Calculated properties

At the r²SCAN+rVV10 level, one CH4 molecule in densified a-SiO2 (saddle-point configuration at one amorphous cell's Si10O10 ring bottleneck, nearest atom 2.04 Å from the center in the gas-free matrix, minimum penetrant–matrix distance H–O 2.18 Å) (remark: the glass is a bond-switching model) shows a 13th highest harmonic frequency of the guest (host atoms fixed) of 250 cm⁻¹ and a 14th highest harmonic frequency of the guest (host atoms fixed) of 250 cm⁻¹.

According to r²SCAN+rVV10, one Ne atom in porous organosilica glass (SiCOH) with Me/Si = 2/3 (simulation cell: Si27C18O45H54) (at the transition state in the bottleneck of one simulation cell, centered 2.89 Å from the nearest atom of the unperturbed glass, shortest contact Ne···O 2.94 Å) (remark: the glass is a bond-switching model; a lower path may be missing) has a rigid-host harmonic ω_max of the guest of 60 cm⁻¹.

According to r²SCAN+rVV10, one CH4 molecule in amorphous SiCN:H dielectric whose H atomic fraction is 39% (represented by Si36N22C28H54) (TS at the bottleneck of a single cell, center 1.97 Å from the nearest atom of the guest-free glass, closest contact d(H···H) = 1.91 Å) (remark: the glass is a bond-switching model; one of the path's saddles is unconfirmed, so the barrier may be too low) has a 7th highest harmonic frequency of the guest (host atoms fixed) of 1340 cm⁻¹, a 8th highest harmonic frequency of the guest (host atoms fixed) of 1330 cm⁻¹, a 9th highest harmonic frequency of the guest (host atoms fixed) of 1320 cm⁻¹, a 10th highest harmonic frequency of the guest (host atoms fixed) of 490 cm⁻¹, a 11th highest harmonic frequency of the guest (host atoms fixed) of 400 cm⁻¹ and a 12th highest harmonic frequency of the guest (host atoms fixed) of 300 cm⁻¹.